formula  case  functional  remark  result
amorphous InGaZnO4 of low density (4.75 g/cm³)  In atom (bonded to 5 O; 3.10 Å from the defect) at an O vacancy holding one H (charge +1; as H on metal; the missing O was bonded to 1 Ga and 2 Zn; nearest metals Ga at 1.8 Å, Zn at 2.1 Å, Zn at 2.8 Å, In at 3.1 Å and Ga at 3.7 Å)  LAK on r²SCAN geometries  such values missed their lab check, which had only other elements; a learned potential made the glass  QCC C_Q for In-115 -136 MHz
AlN (wurtzite), Sc content 8.33% of cation sites  (0001) monodomain film, in-plane biaxial strain +2%, a single quasi-random Al44Sc4N48 configuration  DFT (LDA)  not checked against measurements  effective piezoelectric coefficient d33,f of a clamped film along the film normal 9.56 pm/V
gas-phase dissociative ionization e⁻ + Zn(NEtMe) → Zn + NEtMe⁺ (rearranged) + 2 e⁻  -  CCSD(T)//ωB97X-D3(BJ)  not checked against measurements  thermodynamic threshold (T = 0 K) 5.80 eV
pristine Si(001)(2×1)  band of the antisymmetric Si-C stretch of C bonded to four Si (mixed with the motion of the slab's own bonds; twist of SiH2 bonded to C and Si; one mode per cell) at the reacting site after the step Si2H6(g) → Si2H5* + H* (at the two atoms of one dimer (bare Si and bare C)), computational cell 2.4 nm² in area  r²SCAN+rVV10  not checked against measurements; this method's intensities are noisy on Si and Ge, and weak ones by twofold or more; the product may have lower forms; less sure, as it couples to atoms that were held  IR intensity per cell with the field normal to the surface 0.0 km/mol